First-principles data

HSE gives Se substituting for Ta (Se_{Ta}) in B-Ta2O5 (1 out of 12) an energy of substitution of 10.10 eV.
GGA-PBEsol gives Ge substituting for Al (Ge_{Al}) in AlSnO3 (P-31m, trigonal) (1 out of 6) an energy of substitution of 4.11 eV.